Within r²SCAN+rVV10 with HSE06 band edges, Pnma PtSi(100) on P4/nmm PbBrF(001) (remark: this method failed a lab check: a barrier's change between two metals on one substrate) is found to have a p-type Schottky barrier height of 2.37 eV. BiF3(010) contacted by Hf2Si(101) was studied in r²SCAN+rVV10 with HSE06 band edges (remark: this method failed a lab check: a barrier's change between two metals on one substrate), where its p-type Schottky barrier height equals 3.71 eV. Within r²SCAN with hybrid band edges, 4H-SiC covered by amorphous Hf2Lu2O7 (remark: a learned potential made the glass) is found to have a valence band offset (VBO, barrier for holes) of 2.245 eV. Within r²SCAN with HSE06 band edges, crystalline Mo3Ta in contact with amorphous HfO2, with 2 O/nm² at the interface (remark: a learned potential made the glass; doubtful) is found to have a p-type Schottky barrier height of 4.033 eV. Within r²SCAN with hybrid band edges, amorphous Si0.9P0.1O2.05 on GaN (remark: a learned potential made the glass) is found to have a valence band offset (VBO, barrier for holes) of 2.554 eV. Within r²SCAN with HSE06 band edges, largely disordered Ti3Cd in contact with amorphous HfO2, with 7 O/nm² at the interface (remark: a learned potential made the glass; doubtful) is found to have a p-type Schottky barrier height of 4.354 eV. IrTc in contact with amorphous Al2O3 was studied in r²SCAN with HSE06 band edges (remark: a learned potential made the glass; doubtful), where its p-type Schottky barrier height equals 3.804 eV. Within r²SCAN with HSE06 band edges, In3Zn in contact with amorphous Al2O3 (remark: a learned potential made the glass; doubtful) is found to have a p-type Schottky barrier height of 4.396 eV. Within r²SCAN with HSE06 band edges, Tc3Ba in contact with amorphous Al2O3 (remark: a learned potential made the glass; doubtful) is found to have a p-type Schottky barrier height of 5.15 eV. Within r²SCAN with HSE06 band edges, Co3Ru on amorphous ZrO2 (remark: a learned potential made the glass; doubtful) is found to have a p-type Schottky barrier height of 3.403 eV. Within r²SCAN with HSE06 band edges, crystalline HfV in contact with amorphous Al2O3 (remark: a learned potential made the glass; doubtful) is found to have a p-type Schottky barrier height of 4.637 eV. largely disordered CaW on amorphous HfO2 with 2 O/nm² between them was studied in r²SCAN with HSE06 band edges (remark: a learned potential made the glass; doubtful), where its p-type Schottky barrier height equals 4.519 eV.